{"formula": "CaIrAlGa5", "sg": "P4mm", "xc": "SCAN+rVV10", "remark": "doubtful: it includes the strain energy of another functional's geometry", "ΔH_mix relative to CaIrGa₆ (P4/mmm) and CaIrAl₆ (P4/mmm) [meV per atom]": 65.89}